First-principles data

r2SCAN+rVV10 predicts that an O vacancy near the o-Hf0.5Zr0.5O2(100)/a-Al2O3 interface (0.0 Å into the amorphous Al2O3 from interface 1, total charge 0, reaction: among the atoms of the O vacancy + H2, a step that breaks Al-H and Al-H and forms Zr-H and Hf-H) (remark: one path at one site in one model; a more direct path may be much lower; a higher saddle may be missing; more than one step, with one saddle converged; not checked against measurements) has a relative energy of the transition state (zero: separated neutral site and H2 gas molecule) of -0.30 eV.
B2GP-PLYP-D3(BJ)//ωB97X-D3(BJ) predicts that the reaction CHF=CF(g) + e⁻ → C2HF⁺(g) + F⁻(g) + e⁻ (parent molecule: 1,2-difluorovinyl radical) (remark: not checked against measurements) has a thermodynamic energy threshold E_thr at 0 K of 10.01 eV.
rev-vdW-DF2 predicts that RhF* on Rh(111) (remark: this method missed its lab check) has a formation energy relative to Rh(s), HF(g) and H2(g) of 1.03 eV.
r2SCAN+rVV10 gives the etch step NF3(g) → F (on 2 Hf) + NF2 (on 1 Hf) (NF3 breaking its N-F bond) on adsorbate-free m-HfO2(001) (surface area of 1.06 nm² per cell) (remark: the surface is metastable, as it has a lower form) a fluorine-nitrogen distance in the transition-state geometry, for the bond that breaks of 1.82 angstrom and a minimum possible magnitude of the TS imaginary frequency of 414 cm^-1.
transition-state theory on optB88-vdW//r2SCAN+rVV10 gives bis(ethylcyclopentadienyl)ruthenium adsorbed on a full inhibitor layer of hexanethiol (bound by HexSH → C6H13S* + ½ H2; 5.6 per nm²), less one molecule per cell, on TiN (100), bare (10 Pa gas pressure, 1.78 nm² cell) (remark: not checked against measurements; with estimated vibrations) a log10 θ_eq of the intact molecule at 250 °C, neglecting reactions of -6.6.
ωB97M-V//ωB97X-D3(BJ) gives gaseous Ru(CO)(PF3) (name: carbonyl(trifluorophosphine)ruthenium) an added-electron orbital character not attributable to occupied free-atom shells (geometry-optimized anion) of 7 % and an RMS radius of the excess-electron orbital in the relaxed anion of 1.9 angstrom.
ωB97M-V//PBE0-D3(BJ) gives the gas-phase reaction P(tBu)3 → PH(tBu)2 + Me2C=CH2 (remark: not checked against measurements) a molar enthalpy of reaction, Δ_rH_m, at 298 K of 37.4 kJ/mol, a Gibbs free energy change of the reaction at 298 K and 1 bar of -26 kJ/mol, a Gibbs free energy change of the reaction at 500 K and 1 bar of -69 kJ/mol and a Gibbs free energy change of the reaction at 700 K and 1 bar of -110 kJ/mol.
transition-state theory on RPBE//r2SCAN+rVV10 gives the reaction Ge2H6(g) → GeH3* + GeH3* (dissociative adsorption; GeH3 goes to the Si atom and GeH3 to the As atom) at the two atoms of one dimer (bare Si and bare As) on otherwise H-covered Si(001)-2×1 (2.36 nm² cell) (remark: r2SCAN+rVV10 missed its lab check on barriers) a log10(rate/s⁻¹) per free site from the gas at 1 Torr, 400 °C of -4.8, a log10(rate/s⁻¹) per free site from the gas at 1 Torr, 600 °C of -3.2, a log10(rate/s⁻¹) per free site from the gas at 1 Torr, 800 °C of -2.1 and a log10(rate/s⁻¹) per free site from the gas at 1 Torr, 1000 °C of -1.3.
r2SCAN + a Boltzmann size-effect model predicts that D022 HfGa3 in I4/mmm ((101) top surface, current along [010], single crystal with fully diffuse surfaces) (remark: not checked against measurements; its bulk resistivity comes from a calculation that missed its lab check) has a thin-film resistivity at 295 K and 5 nm thickness of 30.5 μΩ cm, a thin-film resistivity at 295 K and 10 nm thickness of 21.1 μΩ cm and a thin-film resistivity at 295 K and 20 nm thickness of 16.0 μΩ cm.
CCSD(T)//ωB97X-D3(BJ) gives ion-pair production in the gas phase (e + Al(O)H → AlH⁺ + O⁻ + e) (remark: not checked against measurements) a thermodynamic energy threshold E_thr at 0 K of 12.11 eV.
GGA-PBEsol gives the band of the antisymmetric Si-H stretch of SiH3 bonded to Ge (2 modes per cell) at the reacting site after the step SiH3Cl(g) → SiH3* + Cl* (at neighbouring atoms of two dimers in one row (bare Ge and bare Ge)) on otherwise H-covered Si(001)-2×1 (2.4 nm² cell) (remark: not checked against measurements; the product may have lower forms) an IR intensity per cell from the dynamic dipole normal to the surface of 6.0 km/mol.
r2SCAN+rVV10 predicts that NH2 adsorbed on OH-terminated amorphous Al2O3 (7.2 OH nm⁻²) (molecular adsorption, coverage 0.90 nm⁻²) (remark: not checked against measurements; one small patch, and a learned potential made the glass; the surface is metastable, as it has a lower form) has an E_slab+ads − E_slab − E_ads,free of -1.07 eV.
r²SCAN gives C on O's site next to Ge on Si's site in α-quartz SiO2 in P3221 (charge -1, C1 symmetry, atom: the defect's C, with 1 Si and 1 Ge as neighbours) a largest wavenumber from the one-atom partial Hessian (rest of the lattice frozen) of 960 cm^-1, an Einstein wavenumber along the intermediate principal axis (all other atoms fixed) of 525 cm^-1 and an Einstein-oscillator wavenumber ν̃_E for one atom vibrating along its axis of smallest force constant in an otherwise rigid lattice of 288 cm^-1.
ωB97M-V/SMD//B3LYP-D4 predicts that the rupture of the Si–N linkage upon H2F3⁻ attack on Si(NH2)2F–NHSiH3 (a molecular model of silicon nitride) in aqueous media (3 extra explicit H2O, [etchant] = 1 M, associative pathway) (remark: this method missed its lab check; probably overstates the barrier, as another protonated group would leave first; ωB97M-V's Si-N barriers are far below those from measured etch rates) has a largest free energy barrier at 25 °C measured from the reactants or any preceding minimum of 42.7 kJ/mol and a log₁₀(k_TST/s⁻¹) per bond (25 °C, [etchant] = 1 M) of 5.3.
r2SCAN+rVV10//rev-vdW-DF2 predicts that CH3C(ads) → CH3(ads) + C(ads) on Pt(111) (remark: the same calculation in rev-vdW-DF2 missed its lab check) has an activation energy (E_a) relative to the adsorbed reactant state of 1.71 eV.
optB88-vdW on rev-vdW-DF2 geometries predicts that an ordered monolayer of the phosphonic acid C12H27O3P (R-PO(OH)2 → RPO3H* + ½ H2, R = dodecyl) on Ag(111) (clean surface) (remark: not checked against measurements; a small difference, which magnifies errors) has a ΔE_rxn per additional molecule for a coverage change from 3.47 to 3.97 nm⁻² (exothermic if negative) of -2.8 eV and a ΔE_rxn per additional molecule for a coverage change from 3.97 to 4.63 nm⁻² (exothermic if negative) of -2.4 eV.
RPBE//rev-vdW-DF2 predicts that the fragmentation of surface-bound Al(CH3CH(CH2)CH3)F2 into AlF2 and CH3CH(CH2)CH3 adsorbates on the aluminum-terminated (100) facet of RuAl (remark: this method puts whole depositions too far uphill) has a surface reaction energy ΔE, each adsorbate in its own cell of 0.77 eV.
HSE predicts that Ta3Ca2Na2O10 in I4/mmm (structure optimized with r2SCAN) has an a-axis ρ₀λ figure of merit in the constant-mean-free-path approximation of 33.4 ×10⁻¹⁶ Ω m², a resistivity–mean free path product for transport along c, constant-λ approximation of 1.63e+06 ×10⁻¹⁶ Ω m² and a ρλ (constant λ, from direction-averaged σ) of 50.1 ×10⁻¹⁶ Ω m².
optB88-vdW//rev-vdW-DF2 predicts that the NiSi(111) surface step SiCH3(a) → CH3(a) + Si(a) (Ni/Si-terminated face) (remark: not checked against measurements) has a surface reaction energy ΔE, each adsorbate in its own cell of -0.27 eV.
r2SCAN+rVV10 predicts that atomic oxygen on an unsupported WSe2 monolayer (coverage of 0.66 nm⁻²) (remark: not checked against measurements) has an E_slab+ads − E_slab − E_ads,free of -3.16 eV and an adsorption energy referenced to half a gas-phase O2 molecule of -0.33 eV.
transition-state theory on r2SCAN+rVV10 predicts that the reaction [C4H4S]* + Mo(CO)6 → [C4H4S]Mo(CO)5* + CO at a full inhibitor layer of thiophene (bound by thiophene → C4H4S*; 2.7 per nm²) on bare (110) face of tungsten (10 Pa gas pressure, 1.48 nm² cell) (remark: not checked against measurements; other bonds change too; with estimated vibrations) has an E_a,des of the gaseous product at 250 °C (Arrhenius) of 2.82 eV, a log10 of the pre-exponential factor for product desorption in s⁻¹ at 250 °C of 18.0 and a log10 k_des (k_des in s⁻¹) for the gaseous product at 250 °C of -9.2.
HSE predicts that an oxygen divacancy in rhombohedral lanthanum aluminium oxide (ground-state structure at each charge state q) (remark: rough, as the host's stress is far from linear; not checked against measurements) has a defect relaxation volume in charge state +1 at E_F = E_VBM of -1.2 Å³ and a relaxation volume in charge state +1 with the Fermi level at the conduction band minimum of -2.6 Å³.
r2SCAN+rVV10 gives Ga-substituted Al0.83Sc0.17N in the layered hexagonal phase, kept flat, with Ga at 50% cation-site occupancy (fully relaxed, single Ga24Al16Sc8N48 SQS) an average volume per cation of 21.87 Å³ and a lattice parameter ratio c/a of 1.318.
HSE gives Fe on Mg's site in MgAl2O4 spinel in Fd-3m (remark: less sure for a partly filled d or f shell; the host's gap may be too narrow; this method missed its lab check) a (0/+) donor level above the valence band of 3.40 eV, a (0/+) donor level below the conduction band of 3.78 eV, a (-/0) acceptor level above the valence band of 6.89 eV and a (-/0) acceptor level below the conduction band of 0.29 eV.